Simulation summary

1. tetragonal Zn2Cu in P4/nmm, (001) in-plane biaxial strain of -2.4%: DFT-r2SCAN volume per atom 13 A^3/atom
2. HfSnS2Te2 in P3m1: HSE06+D3(BJ) formation enthalpy -0.8 eV per atom
3. monoclinic Ba5SrTe2Se4 in C2/m: DFT-PBEsol calculated smallest valence-to-conduction band gap at the same k-point 1.685 eV
4. tetragonal SiGe9 in I-4m2, uniaxial strain ε = -0.8% along [110]: DFT-HSE06 volume per atom 23 A^3/atom
5. Na2Li2SrP2 in R-3m: DFT-PBEsol average electron effective mass 0.39 m0
6. monoclinic ScBi3Se4Te2 in Cm: MACE-MPA-0+D3(BJ) (machine-learned potential) formation enthalpy -0.6 eV per atom
7. trigonal Cd2Pb2SSe3 in P3m1: DFT-r2SCAN (remark: without LO-TO splitting) highest phonon wavenumber at q = 0 (without LO–TO splitting) 215 cm-1
8. RuAgZnSn in F-43m, on the lattice of RuRhZnSn: r²SCAN+SOC electronic DOS in a window of about ±0.2 eV centered on the Fermi energy 0.486 states/eV per atom, mean magnitude of the group velocity on the Fermi surface 6.435 10⁵ m/s
9. tetragonal BeZnPb2As4 in I-42m: DFT-r2SCAN (remark: metallic, and in good metals electrons carry most of the heat; the lattice part leaves out scattering by electrons, so may be too high) min. optical phonon freq. at Γ (imag. as negative) 57.51 cm-1, average κ_L at 300 K 13.13 W m-1 K-1, κ_ph(300 K) perpendicular to the c axis 14.17 W m-1 K-1, lattice thermal conductivity κ_L along c at 300 K 11.04 W m-1 K-1, average lattice thermal conductivity of the isotopically pure crystal at 300 K 13.29 W m-1 K-1
10. kesterite CuAgZnSnS4: DFT (LDA) (remark: without LO-TO splitting) highest phonon wavenumber at q = 0 (without LO–TO splitting) 336 cm-1
11. orthorhombic YNiGe2 in Amm2: DFT-HSE06 (remark: without LO-TO splitting) highest phonon wavenumber at q = 0 (without LO–TO splitting) 345 cm-1
12. HgSnSe in Cmme: DFT-r2SCAN volume per atom 28 A^3/atom
13. tetragonal Be4SeTe3 in P-4m2, P = 4 GPa: DFT-r2SCAN (remark: without LO-TO splitting) highest phonon wavenumber at q = 0 (without LO–TO splitting) 584 cm-1
14. CH2ClF in P21, at 4 GPa: DFT-r2SCAN calculated band gap 6.9 eV
15. cubic Sr2CdH6 in Fm-3m: DFT-r2SCAN volume per atom 13 A^3/atom
16. tetragonal CaMgZn2In in I-4m2: DFT-r2SCAN (remark: without LO-TO splitting) highest phonon wavenumber at q = 0 (without LO–TO splitting) 234 cm-1
17. rhombohedral AgCu2Sn4 in R-3m: DFT-r2SCAN volume per atom 21 A^3/atom
18. monoclinic Na2YBiTe3Se in Pm: DFT (LDA) m_h* (harmonic average over directions) 0.565 m0
19. monoclinic NiCu4 in C2/m: TM (remark: doubtful: the cell isn't fully relaxed) volume per atom 11 A^3/atom
20. monoclinic Ga2Al2P3Sb in C2: GFN1-xTB (tight binding) (remark: without LO-TO splitting) highest phonon wavenumber at q = 0 (without LO–TO splitting) 404 cm-1
21. HfMoSn2S8 in C2/m, at 2 GPa: HSE03 volume per atom 22 A^3/atom
22. Hf3TiPd2 in P4mm, -2.4% biaxial strain in the (001) plane: DFT-r2SCAN min. optical phonon freq. at Γ (imag. as negative) 61.41 cm-1
23. alpha-NaFeO2-type SrHfN2 in R-3m: PET-MAD-S 1.6 (machine-learned potential) (remark: without LO-TO splitting) highest phonon wavenumber at q = 0 (without LO–TO splitting) 621 cm-1
24. orthorhombic Sb2S3 in Pmn2_1: HSE06+D3(BJ) min. optical phonon freq. at Γ (imag. as negative) 35.90 cm-1
25. rhombohedral Cd4SSe2Te in R3m: DFT-r2SCAN volumetric mass density 6.772 g/cm3, mean nearest-neighbor separation 2.837 Å, cell parameter a 4.040 Å, unit-cell parameter c 39.93 Å, mean distance d_avg of the 6 nearest atoms from the Cd site 2.867 Å
26. TiAlB4 in P6/mmm, 1 + 1 superlattice: DFT-r2SCAN phonon contribution to the basal-plane electrical resistivity at 300 K 11.98 uOhm cm, phonon-limited resistivity along the c axis at 300 K 10.62 uOhm cm, electron-phonon coupling constant λ 0.365, conduction-electron mean free path at 300 K 10.80 nm
27. NiCuIn4 in P4/mmm: DFT-HSE06 formation enthalpy -0.1 eV per atom
28. ZrAuCuIn in F-43m: PET-MAD-S 1.6 (machine-learned potential) formation enthalpy -0.4 eV per atom
29. cubic TiAuZn2 in Fm-3m: DFT-PBEsol volume per atom 15 A^3/atom
30. trigonal Ge3S2Se2Te2 in P3m1: DFT (LDA) volume per atom 22 A^3/atom
31. trigonal Hf2Ta3MoC6 in P-3m1: SevenNet-l3i5 (machine-learned potential) B_0 313 GPa
32. orthorhombic perovskite YInO3, P = 6 GPa: r²SCAN+D3(BJ)-ATM min. optical phonon freq. at Γ (imag. as negative) 27.09 cm-1, mean electronic dielectric constant ε_∞ 4.190, long-wavelength refractive index n_∞ averaged over polarisation directions 2.047